DFT results

| compound | case | method | remark | Fermi-referenced Rh 3d5/2 XPS binding energy calibrated to a single measured peak [eV] | ΔEB(Rh 3d5/2) relative to the substrate line [eV] | Rh 3d5/2 CLS in the initial-state approximation, relative to the substrate peak [eV] | Rh 3d5/2 XPS shift due to final-state effects, measured from the substrate's own peak [eV] |
|---|---|---|---|---|---|---|---|
| bare Rh(111) | surface Rh atom (bonded to H and 9 Rh, and to 2 B of the adsorbate; 0.1 Å above the adsorbate-free surface's top heavy atom) beside reacted B2H6 (split into B2H5 (on Rh) and H (on Rh)), coverage 1.01 per nm² | r2SCAN ΔSCF on r2SCAN+rVV10 geometries | its lab check passed, but had no case like this; other products may be lower | 307.39 | 0.17 | -0.16 | 0.33 |